Computed values

HSE06+BSE gives Ca2Sc2O5 (space group P4/mmm) a refractive index at 589 nm including excitonic effects of 2.082.
PBEsol predicts that Al5Sr4Si (space group No. 38) has a calculated band-gap energy of 0.00 eV.
PBEsol gives Ti4BaO9 (space group No. 59) (remark: doubtful) a hole conductivity effective mass (directional harmonic mean) of 2.535 mₑ.
PBEsol predicts that Mo4Co2NiPt (space group Pmm2) has a lowest optical-branch frequency at the BZ center (negative for an imaginary mode) of 44.99 cm-1.
HSE06 gives CrO (space group No. 131) (-1.6% biaxial strain in the (001) plane) a calculated band-gap energy of 3.07 eV.
HSE06+D3(BJ) predicts that C6Br4S4 (space group No. 14) has an electron effective mass m* of 1.53 mₑ.
r²SCAN predicts that CoRuSc4 (space group No. 97) (at 6 GPa) has a mean atomic volume of 18.1 Å³ per atom.
HSE06+D3 gives MgV2O2F8 (space group C2/m) (-1% biaxial strain in the (001) plane) a maximum first-shell bond length around oxygen of 1.544 angstrom and a perpendicular strain ε⊥ along the (001) normal of 0.930 %.
PBEsol predicts that FeF3 (space group No. 221) (spins parallel) has a calculated band-gap energy of 0.00 eV.
HSE06 predicts that PdFe2 (space group No. 164) has a net magnetization of 2.27 μ_B/atom.
r²SCAN gives Zn2NiIr2MnTa2 (space group No. 115) an electronic DOS in a window of about ±0.2 eV centered on the Fermi energy of 0.372 states/eV per atom.
MACE-MPA-0 (machine-learned potential) predicts that BaGd2Se3 (space group C2/m) (-0.8% biaxial strain in the (100) plane) has a mean atomic volume of 28.2 Å³ per atom.
PBEsol predicts that Rh2CrS4 (space group No. 227) has an E_f of -0.49 eV/atom.
LDA gives Ru5PdGe3 (space group No. 38) (on the lattice of PdPt5Ge3) a net magnetization of 0.00 μ_B/atom.
PET-OMAD-S (machine-learned potential) predicts that ordered NaLiMg0.5Zn0.5Te2 (space group No. 8) (+2.4% uniaxial strain along [010]) has a strain energy of 1.798 meV atom⁻¹ and a tension-positive uniaxial stress of 0.910 GPa.
PBEsol+DMFT gives Co2PtPd (space group Pmmm) (on the lattice of Co2PtCu) a largest lasting magnetic moment of any d shell in the paramagnetic regime of 1.144 μ_B, a highest instantaneous on-site magnetic moment of the d electrons of 1.738 μ_B and a quasiparticle mass enhancement 1/Z of 2.617.
r²SCAN predicts that Mg2CaS3 (space group No. 12) has a hole conductivity effective mass (directional harmonic mean) of 0.554 mₑ and an energy relative to the Immm ordering of -9.561 meV atom⁻¹.
r²SCAN predicts that Mn4VFeTi2N2 (space group I4/mmm) (remark: doubtful: it includes the strain energy of another functional's geometry) has an E_f of -0.28 eV/atom.
PBEsol predicts that CrPt4CoP (space group P4/mmm) (remark: doubtful) has an electronic DOS in a window of about ±0.2 eV centered on the Fermi energy of 1.121 states/eV per atom, a spin polarization near EF of 87.61 %, a Hill-averaged shear modulus GH of 85.54 GPa, a Young's modulus (Voigt–Reuss–Hill average) of 228.8 GPa, an elastic stiffness c11 of 331.5 GPa and an elastic stiffness c12 of 200.7 GPa.
HSE06 gives ordered Cd0.5Hg0.5Se0.5Te0.5 (space group No. 25) a calculated band-gap energy of 0.49 eV.
r²SCAN predicts that SnAg4Sb (space group No. 99) has an electronic DOS in a window of about ±0.2 eV centered on the Fermi energy of 0.282 states/eV per atom, a Hill-averaged shear modulus GH of 15.15 GPa, a Young's modulus (Voigt–Reuss–Hill average) of 42.71 GPa, an elastic stiffness c11 of 100.5 GPa, an elastic stiffness c12 of 61.75 GPa and an elastic stiffness c13 of 64.04 GPa.
PBEsol gives Co3Mn (space group No. 123) (remark: doubtful) an electronic DOS in a window of about ±0.2 eV centered on the Fermi energy of 1.424 states/eV per atom.
HSE06@PBE predicts that an atomically thin sheet of ordered As2S1.5Te1.5 has a calculated minimum direct band gap of 1.428 eV.
HSE06 predicts that PtCuSn6 (space group R-3) has a calculated band-gap energy of 0.00 eV.